{"formula": "CaSbO3", "sg": "C2/m", "case": "on the lattice of SrSbO3", "xc": "SevenNet-l3i5 (machine-learned potential)", "polycrystalline shear modulus in the Voigt-Reuss-Hill approximation [GPa]": 41.32, "Hill-averaged Young's modulus [GPa]": 108.5, "ν_VRH": 0.313, "vL (polycrystal) [km s⁻¹]": 5.675, "transverse elastic wave velocity in the polycrystal [km s⁻¹]": 2.960, "Debye temperature ΘD from the average sound velocity [K]": 401.8}
{"formula": "CoCu5Al", "sg": "#107", "xc": "PET-OMat-S (machine-learned potential)", "volume [Å^3/atom]": 12}
{"formula": "NbMnIn", "sg": "#194", "xc": "MACE-MPA-0 (machine-learned potential)", "min. optical phonon freq. at Γ (imag. as negative) [cm⁻¹]": 26.47}
{"formula": "NiGa4", "sg": "#152", "xc": "PBEsol", "formation energy from the elements [eV/atom]": -0.2}
{"formula": "Zn4P2ClI", "sg": "R-3m", "xc": "HSE06", "computed VBM–CBM gap [eV]": 0.0}
{"formula": "rock-salt GaP", "experimental value": "GaP (phase not stated): band gap = 2.24 eV (indirect, fundamental absorption edge)", "xc": "SCAN", "computed VBM–CBM gap [eV]": 0.0}
{"formula": "Cs2NiBrCl5", "sg": "I4mm", "case": "+2.4% biaxial strain in the (001) plane, other dimensions held", "xc": "HSE06", "CBM effective mass [m₀]": 1.26}
{"formula": "HfZr5Se6", "sg": "#189", "xc": "SevenNet-0 (machine-learned potential)", "volume [Å^3/atom]": 23}
{"formula": "LaCuSn2", "sg": "#63", "xc": "MS-PBEl", "near-Fermi-level density of states (DOS, window half-width ≈ 0.2 eV) [states/eV per atom]": 0.277}
{"formula": "MgPb3Se2Te2", "sg": "#65", "xc": "HSE06", "strong-absorption edge at α = 10 × 10⁴ cm⁻¹ [eV]": 1.961, "reflectance at 589 nm [%]": 47.90, "index of refraction n for 589 nm light": 5.360, "k (589 nm)": 0.835, "index of refraction n for 193 nm light": 1.282, "k (193 nm)": 1.444}
{"formula": "CaZnSb2", "sg": "I4/mmm", "xc": "r2SCAN", "min. optical phonon freq. at Γ (imag. as negative) [cm⁻¹]": -88.43}
{"formula": "InB2N3", "sg": "#176", "xc": "LDA", "direction-averaged hole mass mh (harmonic mean) [m₀]": 1.629}
{"formula": "Mn4Co3Ni", "sg": "Amm2", "case": "on the lattice of Ti4Co3Ni", "xc": "HSE06", "computed VBM–CBM gap [eV]": 0.0}
{"formula": "Y6As5S", "sg": "#12", "case": "+1% isotropic strain within the (001) plane", "xc": "LDA", "near-Fermi-level density of states (DOS, window half-width ≈ 0.4 eV) [states/eV per atom]": 0.176}
{"formula": "WRu6", "sg": "#12", "case": "same cell size and shape as WMo6", "xc": "r2SCAN", "near-Fermi-level density of states (DOS, window half-width ≈ 0.2 eV) [states/eV per atom]": 1.090}
{"formula": "AuCuFe2O4", "sg": "P-6m2", "case": "+1.2% biaxial strain in the (0001) plane", "xc": "LDA", "near-Fermi-level density of states (DOS, window half-width ≈ 0.2 eV) [states/eV per atom]": 1.197, "spin polarization near the Fermi level [%]": -24.17, "maximum local spin moment [Bohr magnetons]": 3.303}